First-principles data

According to r²SCAN, Co4Sc3Cr2V3O16 (space group P2) has a magnetic moment of 0.00 μB/atom.
According to LDA, the (100) surface of Zr2ZnN (space group C2/m) has a surface energy γ of 1.59 J/m².
At the r²SCAN level, Ca2 Cs1 Li1 O10 Re2 (space group Cmcm) shows a ΔHf of -2.33 eV/atom.
At the r²SCAN level, B3 H1 Zr2 (space group R-3m) shows a volume of 10.0 A^3/atom.